When a regular As-As bond with added NH near the interface of Al2O3 on As-terminated GaAs(001) (1.0 Å deep in GaAs, interface 1, top As-terminated GaAs(001)/Al2O3 interface) is calculated with r²SCAN (remark: one site in one model; shallow levels aren't counted; a lower structure may be missing; the passivant doesn't stay bonded at the defect; includes a wider rearrangement of the stack), the stable charge state q at EF = EV (GaAs) is -1 e and the stable defect charge state at EF = EC of GaAs is -2 e.